First-principles data

| Formula | System | Theory | Remark | Result |
|---|---|---|---|---|
| OH on Se's site in free-standing monolayer InSe | - | rev-vdW-DF2 | a lower bound, as the guest's own compounds aren't counted; not checked against measurements | formation energy of the neutral defect under In-rich conditions, with O from O$_{2}$ gas and H from H$_{2}$ gas -1.90 eV; formation energy of the neutral defect under Se-rich conditions, with O from O$_{2}$ gas and H from H$_{2}$ gas -1.01 eV |
| bare (110)-oriented tungsten surface | ordered monolayer of the thiol C2H6S (R-SH → RS* + ½ H2, R = ethyl), 4.04 molecules per nm², 2 per cell | optB88-vdW on rev-vdW-DF2 geometries | not checked against measurements | SAM formation energy per molecule vs the unfunctionalized surface and gas-phase precursor (negative if exothermic) -2.47 eV |
| La + NH$_{2}$ dissociation channel of the isolated La(NH$_{2}$) molecule | - | CCSD(T)//ωB97X-D3(BJ) | not checked against measurements; spin-contaminated; an atom's spin-orbit lowering may be too small | BDE(0 K) 4.08 eV |
| dried amorphous SiO2, with strained, exposed Si and 1.4 free OH per nm² | reaction MoOCl4 → MoOCl3* + Cl*, 1.45 nm² cell | r2SCAN+rVV10 | not checked against measurements; one patch of a glass that a learned potential made; the slab has a lower form | reaction energy from the separated reactants to the adsorbed products -3.03 eV |